aqueous-phase Ge–O bond scission by HF + H3O⁺ in the GeO2 model cluster Ge(OGeH3)(OH)2-OGeH3 (explicit solvation by 3 extra waters, 1 molar etchant in preassociated form, associative channel, distinct from the lowest channel identified) was studied in ωB97M-V/SMD//B3LYP-D4 (remark: this method missed its lab check), where its Gibbs free energy of activation ΔG‡ at 25 °C for the greatest climb from the reactants or any previously reached minimum equals 33.9 kJ/mol. the aqueous cleavage of the Si-N bond of Si(NHSiH3)F2-NHSiH3 (a cluster model of silicon nitride) by HF2⁻ with NH4⁺ (3 further explicit waters, etchant at 1 mol/L, its parts already together, an alternative to the lowest path found, associative path) was studied in r2SCAN-D4/SMD//B3LYP-D4 (remark: this method missed its lab check; ωB97M-V's Si-N barriers are far below those from measured etch rates), where its Gibbs free energy of activation ΔG‡ at 25 °C for the greatest climb from the reactants or any previously reached minimum equals 31.7 kJ/mol.